Relaxed structures from a DFT study of Na on Zn's site at the Te core of the 30° Shockley partial in ZnTe (F-43m)

They can include metastable forms and reference structures, such as a clean host or a free molecule. Learned potentials proposed many of the starting structures, and made any amorphous part.

The defect in the dipole's cell (NaTe288Zn287, charge +2, net moment 1 μB), relaxed in r2SCAN:
576
Lattice="23.1802 -21.2111 1.0321 21.8721 21.2111 -1.1864 0 0 17.2967" pbc="T T T"
Te 11.879 10.14 -0.537
Zn 29.381 11.019 -0.544
Te 29.373 13.642 -0.517
Te 16.941 6.6 -0.369
Zn 26.929 7.504 -0.414
Te 19.408 10.129 -0.375
Te 26.898 10.137 -0.44
Zn 14.389 11.009 -0.436
Zn 21.902 11.008 -0.377
Te 14.409 13.675 -0.434
Te 21.896 13.657 -0.358
Zn 16.921 14.544 -0.364
Zn 24.387 14.536 -0.396
Zn 24.525 3.971 -0.257
Te 24.454 6.61 -0.345
Zn 19.437 7.478 -0.338
Te 24.395 17.183 -0.322
Zn 19.488 18.102 -0.27
Te 22.056 3.077 -0.228
Zn 22.231 0.436 -0.066
Zn 29.674 0.504 -0.065
Te 27.244 -0.456 -0.047
Zn 14.812 0.404 -0.045
Te 24.938 -3.978 0.124
Zn 19.899 -3.089 0.098
Te 12.436 -0.618 0.097
Zn 27.431 -3.107 0.16
Te 30.055 -7.496 0.308
Te 32.577 -3.912 0.288
Zn 12.535 -3.191 0.32
Zn 32.56 -6.604 0.39
Zn 10.028 -6.827 0.52
Te 10.086 -4.22 0.561
Te 40.155 -4.008 0.741
Zn 35.115 -3.134 0.652
Zn 5.002 -3.14 0.793
Te 42.822 -0.451 0.895
Te 35.36 -0.445 0.939
Te 4.946 -0.478 1.002
Zn 40.358 0.461 0.95
Zn 2.54 0.507 1.058
Te 40.555 3.104 1.173
Zn 5.527 3.963 1.324
Zn 35.694 4.1 1.322
Te 35.681 6.71 1.386
Zn 33.169 0.733 1.543
Te 10.726 2.995 1.645
Te 33.186 3.291 1.593
Zn 8.105 7.476 1.578
Zn 30.658 7.566 1.602
Te 30.652 10.185 1.605
Te 13.162 6.588 1.704
Te 28.197 6.64 1.744
Te 15.648 10.129 1.736
Zn 25.644 11.012 1.731
Zn 28.12 14.514 1.659
Zn 13.229 3.927 1.774
Zn 28.233 4.011 1.824
Te 20.707 6.607 1.832
Zn 15.668 7.47 1.779
Zn 23.193 7.489 1.815
Te 23.157 10.132 1.783
Zn 18.151 11.005 1.784
Te 18.161 13.661 1.799
Te 25.631 13.652 1.751
Zn 20.661 14.545 1.812
Te 18.298 3.079 1.901
Te 25.789 3.082 1.913
Zn 20.783 3.962 1.918
Te 20.701 17.197 1.885
Zn 23.196 18.097 1.862
Te 8.744 -0.693 2.13
Te 23.505 -0.454 2.11
Te 30.971 -0.44 2.125
Zn 11.22 0.408 2.119
Zn 18.515 0.441 2.11
Zn 25.969 0.445 2.092
Te 16.053 -0.456 2.153
Te 26.146 -18.091 2.303
Zn 21.187 -17.201 2.31
Te 21.171 -3.974 2.269
Te 28.732 -3.97 2.349
Zn 16.189 -3.093 2.317
Zn 23.658 -3.099 2.268
Te 21.253 -14.559 2.387
Te 28.761 -14.595 2.45
Zn 23.76 -13.678 2.381
Te 23.777 -11.029 2.401
Zn 26.283 -10.161 2.433
Zn 18.785 -10.134 2.422
Te 18.749 -7.495 2.393
Te 26.27 -7.504 2.391
Zn 21.242 -6.618 2.359
Zn 31.238 -3.117 2.398
Zn 16.311 -13.641 2.465
Te 16.289 -11.012 2.492
Zn 13.764 -6.68 2.518
Zn 28.772 -6.637 2.451
Te 13.737 -4.053 2.48
Te 31.3 -11.066 2.556
Zn 33.805 -10.18 2.639
Te 33.817 -7.501 2.577
Zn 8.756 -3.337 2.646
Zn 11.285 -10.19 2.662
Te 11.276 -7.569 2.697
Zn 36.336 -6.662 2.754
Te 36.386 -3.99 2.817
Te 6.246 -4.058 2.907
Zn 38.919 -3.12 2.907
Zn 6.38 0.456 3.023
Te 39.09 -0.457 3.097
Zn 36.661 0.512 3.123
Zn 44.017 0.468 3.101
Te 1.415 -0.458 3.218
Zn 39.355 4.023 3.349
Te 6.83 3.037 3.477
Te 36.851 3.133 3.46
Zn 34.436 7.558 3.576
Te 9.375 6.536 3.748
Te 31.93 6.726 3.748
Zn 9.416 3.854 3.752
Zn 31.89 4.123 3.776
Zn 11.884 7.451 3.848
Te 11.878 10.126 3.786
Zn 29.391 11.048 3.779
Te 29.378 13.679 3.808
Zn 26.934 7.517 3.91
Te 19.412 10.134 3.949
Te 26.909 10.152 3.884
Zn 14.387 11.001 3.888
Zn 21.907 11.017 3.947
Te 14.406 13.667 3.889
Zn 24.405 14.555 3.927
Te 14.52 3.068 3.989
Te 29.494 3.12 3.992
Zn 17.022 3.951 4.045
Te 16.943 6.603 3.957
Te 24.46 6.617 3.978
Zn 19.44 7.482 3.986
Te 21.911 13.667 3.965
Zn 16.917 14.538 3.961
Te 24.445 17.204 3.994
Te 22.061 3.081 4.093
Zn 24.529 3.977 4.065
Zn 19.479 18.094 4.059
Te 19.787 -0.452 4.272
Te 27.242 -0.455 4.276
Zn 14.74 0.433 4.268
Zn 22.253 0.442 4.259
Zn 29.672 0.502 4.259
Te 24.937 -3.978 4.447
Zn 19.92 -3.094 4.428
Te 12.252 -0.486 4.388
Te 22.4 -18.101 4.468
Zn 24.916 -17.202 4.473
Te 24.995 -14.558 4.548
Te 22.5 -7.499 4.526
Zn 24.999 -6.63 4.54
Te 17.442 -3.984 4.48
Zn 27.429 -3.105 4.482
Te 17.522 -14.552 4.615
Zn 20.023 -13.666 4.557
Zn 27.512 -13.696 4.601
Te 20.025 -11.023 4.581
Te 27.539 -11.039 4.606
Zn 22.525 -10.146 4.56
Te 30.054 -7.496 4.632
Zn 17.504 -6.623 4.562
Te 32.577 -3.913 4.612
Zn 12.44 -3.127 4.587
Zn 15.047 -10.158 4.675
Zn 30.05 -10.168 4.698
Te 15.022 -7.529 4.668
Zn 32.559 -6.606 4.714
Te 12.552 -11.035 4.8
Zn 9.994 -6.653 4.842
Te 9.96 -4.006 4.864
Zn 35.115 -3.134 4.976
Te 40.148 -4.014 5.067
Zn 5.072 -3.124 5.115
Te 5.246 -0.468 5.231
Te 42.786 -0.459 5.242
Te 35.362 -0.446 5.264
Zn 2.764 0.459 5.328
Zn 40.333 0.464 5.286
Te 40.549 3.105 5.499
Zn 5.547 3.952 5.636
Zn 35.694 4.1 5.652
Te 35.682 6.71 5.723
Zn 33.17 0.732 5.871
Te 33.186 3.29 5.92
Zn 8.119 7.453 5.886
Zn 30.659 7.577 5.923
Te 30.654 10.197 5.926
Te 10.713 3.024 6.005
Te 13.165 6.592 6.036
Zn 28.124 14.53 5.994
Zn 13.23 3.932 6.125
Zn 28.234 4.016 6.148
Te 28.199 6.646 6.067
Zn 15.672 7.474 6.107
Zn 23.197 7.494 6.138
Te 15.652 10.133 6.06
Te 23.161 10.137 6.106
Zn 18.156 11.01 6.108
Zn 25.648 11.02 6.054
Te 18.169 13.666 6.121
Te 25.637 13.659 6.077
Zn 20.671 14.551 6.133
Te 18.31 3.083 6.228
Te 25.791 3.086 6.237
Zn 20.794 3.965 6.243
Te 20.711 6.61 6.156
Te 20.721 17.203 6.203
Zn 23.221 18.109 6.174
Te 16.044 -0.455 6.421
Te 23.514 -0.453 6.437
Te 30.97 -0.439 6.448
Zn 18.513 0.443 6.402
Zn 25.976 0.449 6.419
Zn 11.01 0.43 6.529
Te 26.184 -18.112 6.613
Zn 21.181 -17.199 6.639
Te 21.179 -3.976 6.6
Zn 16.171 -3.095 6.623
Zn 23.665 -3.098 6.595
Te 21.249 -14.557 6.714
Zn 23.753 -13.671 6.709
Te 23.774 -11.024 6.726
Te 18.755 -7.498 6.725
Te 26.269 -7.501 6.714
Zn 21.247 -6.62 6.687
Te 13.696 -4.001 6.742
Te 28.73 -3.965 6.671
Zn 31.237 -3.115 6.721
Te 28.772 -14.601 6.757
Zn 16.313 -13.648 6.795
Te 16.296 -11.02 6.828
Zn 26.28 -10.157 6.757
Zn 18.789 -10.137 6.751
Zn 13.752 -6.638 6.818
Zn 28.769 -6.63 6.771
Te 31.305 -11.081 6.869
Te 33.817 -7.503 6.899
Zn 11.283 -10.162 6.962
Zn 33.805 -10.182 6.96
Te 11.267 -7.536 6.971
Zn 36.336 -6.663 7.077
Te 36.385 -3.991 7.142
Zn 8.733 -3.211 7.099
Zn 38.92 -3.123 7.234
Te 6.248 -4.048 7.259
Te 8.743 -0.619 7.363
Te 39.085 -0.46 7.434
Zn 44.075 0.463 7.389
Te 1.492 -0.446 7.477
Zn 6.38 0.48 7.471
Zn 36.657 0.51 7.453
Zn 39.357 4.021 7.678
Te 6.807 3.082 7.818
Te 36.854 3.129 7.786
Zn 34.429 7.592 7.9
Zn 9.395 3.879 8.111
Zn 31.891 4.131 8.099
Te 9.373 6.56 8.074
Te 31.93 6.735 8.071
Te 11.882 10.138 8.109
Zn 29.387 11.047 8.103
Te 29.387 13.673 8.132
Zn 11.883 7.465 8.177
Zn 26.934 7.518 8.234
Te 26.907 10.153 8.208
Zn 14.392 11.009 8.212
Te 14.412 13.675 8.212
Te 14.544 3.078 8.319
Te 29.496 3.125 8.316
Te 16.953 6.615 8.283
Te 24.461 6.618 8.302
Zn 19.45 7.491 8.311
Te 19.417 10.14 8.273
Zn 21.912 11.021 8.271
Te 21.913 13.67 8.289
Zn 16.924 14.545 8.284
Zn 24.405 14.558 8.251
Te 24.435 17.205 8.321
Te 22.063 3.082 8.42
Zn 17.036 3.966 8.373
Zn 24.531 3.978 8.39
Zn 19.499 18.102 8.378
Te 12.397 -0.479 8.623
Te 27.245 -0.453 8.603
Te 19.776 -0.447 8.58
Zn 14.838 0.444 8.582
Zn 22.246 0.442 8.576
Zn 29.675 0.507 8.584
Zn 19.906 -3.089 8.745
Te 22.416 -18.104 8.783
Zn 24.933 -17.21 8.78
Te 17.423 -3.976 8.792
Te 24.941 -3.977 8.775
Zn 27.433 -3.104 8.809
Te 17.526 -14.555 8.944
Te 25.001 -14.563 8.861
Zn 20.025 -13.666 8.887
Zn 27.518 -13.701 8.913
Te 20.03 -11.024 8.909
Te 27.541 -11.04 8.922
Zn 22.529 -10.145 8.889
Te 22.505 -7.498 8.855
Te 30.053 -7.49 8.948
Zn 17.492 -6.615 8.882
Zn 25.002 -6.629 8.866
Te 32.576 -3.911 8.934
Zn 12.454 -3.117 8.911
Zn 30.047 -10.159 9.001
Zn 15.036 -10.139 8.991
Te 15.004 -7.508 8.973
Zn 32.559 -6.603 9.034
Te 12.533 -10.994 9.124
Zn 10.029 -6.728 9.168
Te 10.024 -4.118 9.188
Zn 35.114 -3.134 9.3
Te 40.162 -4.007 9.389
Zn 5.047 -3.094 9.441
Te 42.838 -0.452 9.551
Te 5.125 -0.441 9.6
Te 35.356 -0.445 9.589
Zn 40.371 0.46 9.603
Zn 2.683 0.478 9.671
Te 40.562 3.103 9.822
Zn 5.53 3.975 9.97
Zn 35.694 4.102 9.971
Te 35.682 6.712 10.034
Zn 33.166 0.736 10.195
Te 33.186 3.293 10.242
Zn 8.1 7.514 10.184
Zn 30.66 7.58 10.249
Te 10.734 3.046 10.318
Te 30.655 10.201 10.251
Zn 28.129 14.544 10.307
Zn 13.237 3.953 10.446
Te 13.174 6.612 10.358
Te 28.201 6.648 10.391
Zn 15.679 7.486 10.432
Te 15.657 10.143 10.384
Te 23.165 10.142 10.431
Zn 18.161 11.016 10.432
Zn 25.652 11.027 10.379
Te 18.172 13.671 10.446
Te 25.643 13.668 10.4
Zn 28.234 4.017 10.472
Te 20.716 6.616 10.481
Zn 23.201 7.499 10.463
Zn 20.673 14.555 10.457
Te 20.723 17.206 10.531
Zn 23.224 18.108 10.503
Te 18.315 3.089 10.557
Te 25.791 3.086 10.562
Zn 20.797 3.971 10.569
Zn 18.538 0.45 10.732
Zn 25.97 0.449 10.742
Te 23.506 -0.451 10.759
Te 16.083 -0.449 10.753
Te 30.969 -0.439 10.774
Zn 11.178 0.434 10.756
Te 26.167 -18.097 10.942
Te 21.171 -3.971 10.919
Zn 23.659 -3.096 10.917
Te 8.77 -0.607 10.879
Zn 21.195 -17.204 10.959
Te 21.258 -14.561 11.038
Zn 23.765 -13.68 11.031
Te 18.75 -7.493 11.043
Te 26.272 -7.504 11.039
Zn 21.243 -6.616 11.008
Te 28.732 -3.969 10.998
Zn 16.169 -3.088 10.95
Zn 31.238 -3.116 11.046
Te 28.765 -14.58 11.083
Zn 16.312 -13.639 11.115
Te 16.291 -11.01 11.141
Te 23.78 -11.03 11.051
Zn 26.286 -10.161 11.08
Zn 18.787 -10.131 11.072
Zn 13.75 -6.638 11.14
Zn 28.774 -6.637 11.097
Te 13.702 -4.011 11.064
Te 31.3 -11.037 11.181
Te 33.82 -7.491 11.221
Zn 33.809 -10.167 11.281
Zn 11.276 -10.136 11.313
Zn 8.753 -3.175 11.33
Te 11.256 -7.506 11.352
Zn 36.34 -6.656 11.399
Te 36.39 -3.986 11.464
Te 6.268 -4.032 11.561
Zn 38.924 -3.119 11.553
Te 39.091 -0.456 11.743
Zn 6.529 0.488 11.72
Zn 44.082 0.462 11.736
Te 1.498 -0.448 11.842
Zn 36.661 0.514 11.769
Zn 39.359 4.024 11.996
Te 6.829 3.099 12.126
Te 36.854 3.134 12.106
Zn 34.434 7.568 12.217
Zn 9.387 3.999 12.373
Zn 31.89 4.127 12.423
Te 9.361 6.651 12.359
Te 31.93 6.73 12.394
Te 11.886 10.159 12.431
Zn 29.397 11.06 12.426
Zn 11.89 7.488 12.496
Te 26.914 10.159 12.531
Zn 14.396 11.019 12.536
Te 14.413 13.683 12.537
Te 29.385 13.694 12.456
Te 14.534 3.083 12.641
Te 29.494 3.121 12.64
Te 16.953 6.619 12.607
Te 24.463 6.62 12.627
Zn 19.448 7.492 12.634
Zn 26.937 7.522 12.557
Te 19.418 10.143 12.597
Zn 21.912 11.024 12.594
Te 21.915 13.674 12.613
Zn 16.924 14.547 12.607
Zn 24.41 14.563 12.573
Te 24.452 17.214 12.648
Te 22.063 3.083 12.746
Zn 17.022 3.967 12.696
Zn 24.531 3.979 12.715
Zn 19.488 18.098 12.7
Te 12.377 -0.471 12.894
Te 27.24 -0.455 12.926
Te 19.777 -0.446 12.918
Zn 14.794 0.436 12.875
Zn 22.246 0.442 12.907
Zn 29.67 0.503 12.908
Te 22.416 -18.103 13.114
Zn 24.932 -17.209 13.111
Te 17.427 -3.975 13.116
Te 24.937 -3.978 13.097
Zn 19.907 -3.088 13.07
Zn 27.43 -3.106 13.133
Te 25.006 -14.562 13.194
Zn 20.026 -13.664 13.206
Zn 27.523 -13.693 13.245
Te 20.027 -11.021 13.23
Zn 22.528 -10.145 13.209
Te 22.501 -7.497 13.176
Zn 17.495 -6.614 13.204
Zn 25 -6.631 13.189
Zn 12.456 -3.061 13.203
Te 17.525 -14.551 13.263
Te 27.544 -11.036 13.253
Zn 30.054 -10.164 13.341
Zn 15.044 -10.14 13.314
Te 15.01 -7.509 13.293
Te 30.056 -7.492 13.279
Te 32.579 -3.909 13.259
Te 12.55 -11.024 13.434
Zn 32.562 -6.602 13.361
Zn 9.985 -6.571 13.515
Te 9.944 -3.911 13.568
Zn 35.117 -3.132 13.623
Te 40.155 -4.006 13.712
Zn 5.084 -3.118 13.756
Te 5.306 -0.458 13.909
Te 42.804 -0.455 13.866
Te 35.363 -0.444 13.91
Zn 40.346 0.465 13.922
Zn 2.805 0.459 13.99
Te 40.555 3.106 14.145
Zn 5.542 3.97 14.283
Zn 35.695 4.101 14.296
Te 35.682 6.711 14.362
Zn 33.17 0.733 14.512
Te 10.647 3.217 14.549
Zn 8.119 7.478 14.536
Te 33.187 3.291 14.565
Zn 30.658 7.573 14.571
Te 30.653 10.193 14.571
Zn 28.105 14.488 14.638
Zn 13.176 3.96 14.739
Te 13.176 6.625 14.678
Te 28.198 6.643 14.715
Te 15.658 10.149 14.708
Zn 25.64 11.003 14.701
Te 25.617 13.641 14.727
Zn 28.233 4.013 14.796
Te 20.708 6.607 14.805
Zn 15.677 7.493 14.754
Zn 23.193 7.487 14.787
Te 23.153 10.129 14.754
Zn 18.161 11.017 14.756
Te 18.169 13.672 14.77
Zn 20.67 14.554 14.78
Zn 23.21 18.11 14.82
Te 18.304 3.08 14.878
Te 25.789 3.083 14.887
Zn 20.786 3.962 14.893
Te 20.713 17.205 14.852
Te 16.04 -0.452 15.076
Te 23.504 -0.453 15.088
Te 30.971 -0.439 15.096
Zn 18.503 0.439 15.058
Zn 25.968 0.446 15.068
Te 21.169 -3.972 15.245
Zn 23.657 -3.099 15.242
Na 10.804 0.393 15.161
Te 26.186 -18.109 15.264
Zn 21.188 -17.2 15.281
Zn 21.241 -6.616 15.333
Te 28.732 -3.969 15.321
Zn 16.161 -3.09 15.267
Te 21.255 -14.558 15.36
Te 28.775 -14.587 15.411
Zn 23.76 -13.673 15.353
Zn 16.312 -13.64 15.439
Te 23.778 -11.025 15.373
Zn 26.286 -10.16 15.407
Zn 18.786 -10.131 15.396
Te 18.747 -7.492 15.369
Te 26.271 -7.503 15.364
Zn 28.773 -6.636 15.423
Te 13.692 -4.004 15.372
Zn 31.239 -3.116 15.37
Te 31.305 -11.059 15.522
Te 16.291 -11.011 15.468
Te 33.819 -7.494 15.549
Zn 13.756 -6.632 15.456
Zn 11.282 -10.17 15.599
Zn 33.808 -10.171 15.61
Te 11.271 -7.545 15.603
Zn 36.338 -6.658 15.726
Te 36.388 -3.987 15.79
Te 6.205 -4.094 15.915
Zn 8.695 -3.313 15.871
Zn 38.922 -3.119 15.88
Zn 44.059 0.465 16.026
Te 39.089 -0.457 16.071
Te 1.475 -0.443 16.114
Zn 36.66 0.512 16.097
Zn 6.213 0.477 16.23
Zn 39.357 4.024 16.322
Te 36.853 3.131 16.431
Te 6.779 3.066 16.467
Zn 34.431 7.58 16.543
Te 8.506 -0.735 16.648
Zn 9.38 3.911 16.694
Zn 31.891 4.127 16.746
Te 9.356 6.585 16.741
Te 31.93 6.731 16.718
Zn 11.878 7.464 16.817
Te 14.506 3.047 16.94
Te 29.495 3.121 16.964
Zn 16.996 3.945 17.01
Te 19.758 -0.448 17.245
Te 22.411 -18.103 17.433
Zn 24.927 -17.207 17.425
Te 17.417 -3.974 17.441
Te 25.003 -14.561 17.511
Zn 20.025 -13.665 17.529
Zn 22.527 -10.145 17.534
Te 22.502 -7.498 17.5
Zn 17.489 -6.613 17.531
Zn 25 -6.63 17.513
Te 17.525 -14.552 17.587
Zn 27.523 -13.702 17.569
Te 20.027 -11.022 17.553
Te 27.543 -11.042 17.578
Zn 15.036 -10.138 17.637
Te 15 -7.506 17.62
Zn 30.052 -10.169 17.668
Te 12.537 -11.009 17.76
